{"compound": "interstitial C at the Σ23 (5 -14 3)/(-5 -13 6) asymmetric GB of bcc Mo, θ = 40.5°", "system": "site ranked 17 of 82 from the most stable by a learned potential, 0.66 solute atoms per nm²", "method": "RPBE", "remark": "not checked against measurements", "segregation energy relative to the most stable bulk Mo site (negative = bound) [eV]": -1.32}
{"compound": "the gas-phase dissociative ionization e⁻ + AsH2Br → AsH2 + Br⁺ + 2 e⁻", "method": "CCSD(T)//ωB97X-D3(BJ)", "remark": "not checked against measurements", "Eth (thermochemical, 0 K) [eV]": 14.21}
{"compound": "Ti(NH₂)Br₂*-to-Ti(HBr)(NH)Br* step over the N/Ti-terminated TiN(100) facet", "method": "rev-vdW-DF2", "remark": "this method missed its lab check; probably too high; only an estimate, as no saddle converged", "activation energy from the adsorbed reactant [eV]": 2.89}
{"compound": "bare Cu(111) surface", "system": "(cyclopentadienyl)tris(dimethylamido)hafnium adsorbed on a full inhibitor layer of hexafluoroacetylacetone (enol) (bound by Hhfac → C5HO2F6* + ½ H2; 2.7 per nm²), 1.48 nm² cell", "method": "transition-state theory on optB88-vdW//r2SCAN+rVV10", "remark": "not checked against measurements; with estimated vibrations", "log10(k_des/s⁻¹) for molecular desorption at 150 °C": 10.3, "log10(k_des/s⁻¹) for molecular desorption at 250 °C": 12.0}
{"compound": "reactant complex of the gas-phase protolysis Co(acac)2 + HCOOH → Co(HCOO)(acac) + Hacac", "system": "quartet; Hacac: acetylacetone (enol), acac: acetylacetonate", "method": "PW6B95-D3(BJ)//ωB97X-D3(BJ)", "remark": "not checked against measurements", "relative enthalpy at 298 K (vs. separated reactants) [kJ mol⁻¹]": -44.7}
{"compound": "low-density non-crystalline InGaZnO₄ (mass density 5.24 g/cm³)", "system": "O atom (bonded to 1 In, 1 Ga and 1 Zn; 2.90 Å from the defect) at an O vacancy holding one H (charge -1; as H on metal; the missing O was bonded to 2 In, 1 Ga and 1 Zn; nearest metals Zn at 1.8 Å, Ga at 1.9 Å, In at 2.0 Å, In at 2.6 Å and In at 3.8 Å)", "method": "r2SCAN meta-GGA", "remark": "such values missed their lab check; a learned potential made the glass; it may ionize in a larger cell; metals trap two of the electrons, and in HSE06 such forms are almost never as stable as charge +1", "electric quadrupole coupling constant C_Q of the O-17 nucleus [MHz]": 5.24, "asymmetry ηQ of the quadrupole coupling tensor": 0.36}
{"compound": "CH₃NC(CH₃)NC_ads on ruthenium (10-15)", "method": "optB88-vdW//rev-vdW-DF2", "remark": "the same calculation in rev-vdW-DF2 missed its lab check", "formation energy relative to CH₄(g), NH₃(g) and H₂(g) [eV]": 3.16}
{"compound": "otherwise H-covered Si(001)-2×1", "system": "band of the antisymmetric B-H stretch of BH2 bonded to two Si (one mode per cell) at the reacting site after the step B2H6(g) → BH3* + BH3(g) (at the two atoms of one dimer (bare Si and bare Si)), 2.4 nm² cell", "method": "r2SCAN+rVV10", "remark": "not checked against measurements; this method's intensities are noisy on Si and Ge, and weak ones by twofold or more; the product may have lower forms", "infrared intensity I⊥ (per cell, field perpendicular to the surface plane) [km/mol]": 0.2}
{"compound": "a-Al₂O₃/a-In₃GaZn₂O₈ stack", "system": "O atom (bonded to 3 Al at 1.74 to 1.79 Å; 2.3 Å from the defect's centre; 5.2 Å into the amorphous Al2O3 from the interface) at an O vacancy (charge 0; 4.2 Å into the amorphous Al2O3 from the interface) in a stack", "method": "HSE06 hybrid DFT", "remark": "one small model of the interface", "O IAO charge (ground state) [e]": -0.90}
{"compound": "intermediate species in the gas-phase formation of Hf(SiH₂F)F₃ from HfF₄ and SiH₂ via insertion", "system": "singlet, with both the old and the new bonds", "method": "ωB97X-D3(BJ)", "d(Hf–F) for the bond broken by the reaction [Å]": 2.17, "Mayer bond order of the Hf–F bond broken in the reaction": 0.38, "Hf–Si distance (bond formed in the reaction) [Å]": 2.78, "bond order (Mayer) of the Hf–Si bond formed on going from reactants to products": 0.37, "Si–F distance (bond formed in the reaction) [Å]": 1.80, "bond order (Mayer) of the Si–F bond formed on going from reactants to products": 0.65}
{"compound": "bare (0001) surface of α-Al₂O₃", "system": "ordered monolayer of the phosphonic acid C4H11O3P (R-PO(OH)2 → RPO3H* + H*, R = butyl, H* on a surface anion), 2.56 molecules per nm², 1 per cell", "method": "rev-vdW-DF2", "remark": "this kind of calculation missed its lab check; such tilts were far too large; protons moved, so the layer isn't quite the equation's product; includes a rearrangement of the surface", "cant angle of the chains from the surface normal [degrees]": 37}
{"compound": "Si nitride Si-N scission by HF (SiF₃-NH₂ cluster, aqueous phase)", "system": "3 further explicit waters, etchant at 1 mol/L, associative path", "method": "DLPNO-CCSD(T)/CBS//B3LYP-D4 plus ωB97M-V/SMD solvation", "remark": "this method missed its lab check", "Gibbs energy change ΔG for forming the prereaction complex from the separated reactants at 25 °C [kJ mol⁻¹]": 31.1, "ΔG_TS1 vs. isolated reactants (Si–F bond making plus 2 H transfers, T = 25 °C) [kJ mol⁻¹]": 39.8, "relative free energy ΔG of the adduct IM1 at 25 °C (separated reactants taken as zero) [kJ mol⁻¹]": 3.3, "ΔG(IM2) relative to isolated reactants (adduct, T = 25 °C) [kJ mol⁻¹]": -55.4, "relative Gibbs energy of the third transition state (Si-O bond formation, 25 °C, separated reactants = 0) [kJ mol⁻¹]": -41.1, "G(INT3, adduct) − G(separated reactants) at 25 °C [kJ mol⁻¹]": -74.1}
{"compound": "GaN(0001) with 75% of the surface Ga atoms terminated by OH and 25% by H₂O, after replacement of 2.9 OH/nm² with F", "system": "1.05 nm² cell", "method": "r2SCAN+rVV10", "remark": "the polar slab has an unscreened field; the starting surface has a lower form", "vacuum potential energy step change from the unmodified surface, relative to the deep-slab potential [eV]": 0.43}
{"compound": "quartz-type germanium(IV) oxide", "system": "N on the O site (NO), charge +1, spin 1, about C1 symmetry, nucleus: O with 2 Ge at 1.75 Å, 3.05 Å from the atom with the most spin", "method": "r2SCAN on HSE06 geometries", "remark": "a lower, rearranged state exists", "CQ(¹⁷O) [MHz]": -7.07, "∫(ρ↑ − ρ↓) dV over the atom's Voronoi cell [electrons]": 0.017}
{"compound": "OH-terminated amorphous SiO₂ (4.1 OH nm⁻²)", "system": "reaction O-H* + Zr(NMe2)4 → O-Zr(NMe2)3* + HNMe2 (Zr(NMe2)4 = tetrakis(dimethylamido)zirconium) at a full inhibitor layer of (dimethylamino)trimethylsilane (bound by SiMe3(NMe2) + H* → SiC3H9* + C2H7N; 2.8 per nm²), less one molecule per cell,, 1.45 nm² cell, gas at 10 Pa", "method": "transition-state theory on r2SCAN+rVV10", "remark": "not checked against measurements; from a constrained structure, not a true saddle; one patch of a glass that a learned potential made; the slab has a lower form; with estimated vibrations", "log10 of the site-normalised net rate (s⁻¹) at 150 °C, parallel reactions not considered": 0.4, "log10 of the site-normalised net rate (s⁻¹) at 250 °C, parallel reactions not considered": -0.7, "log10 of the site-normalised net rate (s⁻¹) at 350 °C, parallel reactions not considered": -1.4}
{"compound": "Cl adatom on the Si-terminated NiSi₂(111) surface", "system": "2.0 Cl atoms/nm², most stable site", "method": "rev-vdW-DF2", "max. host atom displacement [Å]": 0.03, "elastic strain energy stored in the host lattice [eV]": 0.03}
{"compound": "reaction PtBr₂(CO)₂(g) → PtBr(CO)₂(g) + Br(g)", "method": "r2SCAN-D4//ωB97X-D3(BJ)", "remark": "not checked against measurements", "BDE(0 K) [eV]": 2.88}
{"compound": "Ca₂LiGe₃", "space_group": "#58", "system": "r2SCAN structure, axes c < a < b", "method": "LAK", "G/A (ballistic) across (001) [×10¹⁵ S/m²]": 0.304, "G/A (ballistic) across (100) [×10¹⁵ S/m²]": 0.120, "G/A (ballistic) across (010) [×10¹⁵ S/m²]": 0.0392, "G/A (ballistic) across (110) [×10¹⁵ S/m²]": 0.0914, "G/A (ballistic) across (101) [×10¹⁵ S/m²]": 0.285, "G/A (ballistic) across (011) [×10¹⁵ S/m²]": 0.283}
{"compound": "nickel monosilicide", "space_group": "#62", "system": "Ni self-interstitial (Niᵢ)", "method": "RPBE + transition-state theory with r2SCAN vibrations", "remark": "the same calculation in r2SCAN missed its lab check on diffusion in compounds", "log₁₀ of the defect's own diffusivity parallel to b (cm²/s, not multiplied by defect concentration) at 300 °C": -16.8}
{"compound": "lead zirconate titanate 50/50", "space_group": "#160", "system": "W on the Pb site (WPb), on the 3a site with 9 O neighbours at a mean 2.77 Å", "method": "HSE06 hybrid DFT", "ZPL energy for hole capture by the +3 charge state [eV]": 2.52, "structural relaxation energy after a defect of charge +3 captures a hole [eV]": 1.30, "peak emission energy Eem for hole capture at charge +3 (if radiative) [eV]": 1.22, "free-to-bound emission linewidth at 300 K (hole capture in charge state +3) [eV]": 0.72}
{"compound": "cyclo[CH₂CH₂CH₂CH₂CH]* → cyclo[CH₂CH₂CH₂CHCH]* + H* on Ir(211)", "method": "optB88-vdW//rev-vdW-DF2", "remark": "not checked against measurements", "ΔE_rxn (species adsorbed separately) [eV]": -0.90}
{"compound": "bare Co(0001)", "system": "C atom (in C10H8Co; bonded to 2 C and Co, and to 2 Co of the surface; one of 2 alike) of reacted CoCp2 (split into C10H8Co (on Co) and 2 × H (on Co)), coverage 1.19 per nm²", "method": "PBEsol ΔSCF on r2SCAN+rVV10 geometries", "remark": "not checked against measurements; other products may be lower", "C 1s BE shift from C with 4 bonded H neighbors in CH₄ vapor (WF of the adsorbate-free surface added) [eV]": -1.36}
{"compound": "gaseous SeH(CF3)", "system": "name: hydrido(trifluoromethyl)selenium", "method": "ωB97M-V//ωB97X-D3(BJ)", "proportion of Se 4p character in the extra electron's orbital in the optimised anion structure [%]": 52, "proportion of C 2s character in the extra electron's orbital in the optimised anion structure [%]": 18, "proportion of C 2p character in the extra electron's orbital in the optimised anion structure [%]": 14, "proportion of F 2p character in the extra electron's orbital in the optimised anion structure [%]": 9, "excess-electron orbital weight outside the occupied free-atom shells (relaxed anion) [%]": 7, "√⟨r²⟩ of the excess-electron orbital at the anion's equilibrium structure [Å]": 2.0}
{"compound": "reaction CrO₂Cl₂(g) + e⁻ → CrOCl₂⁺(g) + O(g) + 2e⁻", "method": "B2GP-PLYP-D3(BJ)//ωB97X-D3(BJ)", "remark": "not checked against measurements; the double hybrid and the other functionals disagree; spin-contaminated", "Eth (thermochemical, 0 K) [eV]": 16.76}
{"compound": "polar dissociation of an isolated HOBr molecule to OH⁺ and Br⁻ by electron impact", "method": "r2SCAN-D4//ωB97X-D3(BJ)", "remark": "not checked against measurements", "Eth (thermochemical, 0 K) [eV]": 11.71}
{"compound": "breakup of the free diatomic anion AuCl⁻ into Au⁻ and a neutral chlorine atom", "method": "ωB97M-V//ωB97X-D3(BJ)", "remark": "not checked against measurements; unsure, as CCSD(T) disagrees", "E_diss at 0 K [eV]": 3.11}
{"compound": "organosilicate glass (SiCOH) with CH3/Si = 1 (Si₂₂C₂₂O₃₃H₆₆ model)", "system": "reaction Si-CH3 + HF → Si-F + CH4 of one molecule with one Si-CH3 bond, at one 1.86 Å bond picked for a low transition state, with the attacked Si bonded to 2 O and 2 C, and the leaving C to 3 H and 1 Si at angles of 110°, 111° and 112° to the bond", "method": "PBE0-D3(BJ) on r2SCAN+rVV10 geometries", "remark": "barely checked against measurements; the glass is a bond-switching model; probably about 0.2 eV too low, to judge by coupled cluster on molecules", "energy of the activated complex relative to the free gas and the bare glass [eV]": 1.43, "Ea (from the molecule's lowest state next to the bond) [eV]": 1.88}
{"compound": "adsorbed HI + adsorbed O → adsorbed OH + adsorbed I over Rh(111)", "method": "optB88-vdW//rev-vdW-DF2", "remark": "the same calculation in rev-vdW-DF2 missed its lab check; a lower minimum lies just before the saddle; the top lies below the separated reactants or products", "activation energy relative to the separately adsorbed reactants [eV]": -0.01}
{"compound": "free pair of neutral fluorine and mercury atoms", "system": "lowest electronic state found, the interaction energy over the bare nuclei's repulsion", "method": "scalar-relativistic r2SCAN", "remark": "not checked against measurements", "Coulomb screening function at an internuclear distance of 1.2 Å": 0.00348, "Coulomb screening function at an internuclear distance of 1.3 Å": 0.00217, "Coulomb screening function at an internuclear distance of 1.4 Å": 0.00126, "Coulomb screening function at an internuclear distance of 1.5 Å": 0.000643, "Coulomb screening function at an internuclear distance of 1.6 Å": 0.000236, "Coulomb screening function at an internuclear distance of 1.8 Å": -0.000186}
{"compound": "a-In–Ga–Zn–O with cation ratio In:Ga:Zn = 2:1:2", "system": "In atom (bonded to 5 O; 3.38 Å from the defect) at interstitial H (charge -1; as H on metal; nearest metals In at 1.8 Å, Zn at 1.8 Å, In at 3.0 Å, Zn at 3.1 Å and Zn at 3.2 Å)", "method": "r2SCAN meta-GGA", "remark": "not checked against measurements; a learned potential made the glass; usually not the lowest form at this charge; without the cell's charged background, about 0.2 eV higher per unit of positive charge; with the core hole its sign may differ", "initial-state chemical shift of the In 1s binding energy from its mean in the defect-free film [eV]": -0.21, "In 1s binding energy shift without final-state effects, relative to the same atom in the absence of the defect [eV]": -0.09}
{"compound": "SnCdLi₂", "space_group": "#225", "system": "r2SCAN structure", "method": "HSE06 hybrid DFT", "remark": "the lattice has imaginary phonons at 295 K in one or more functionals", "mean Fermi velocity vF [×10⁵ m/s]": 11.4}
{"compound": "sinoite (disilicon dinitride oxide)", "system": "H at an interstitial site paired with a N-on-O antisite defect (Hᵢ–N(O)), charge +1, spin 1/2, about Cs symmetry, nucleus: O with 2 Si at 1.61 to 1.63 Å, 4.97 Å from the atom with the most spin, mean of 2 alike", "method": "r2SCAN on HSE06 geometries", "CQ(¹⁷O) [MHz]": -4.97, "∫(ρ↑ − ρ↓) dV over the atom's Voronoi cell [electrons]": 0.008}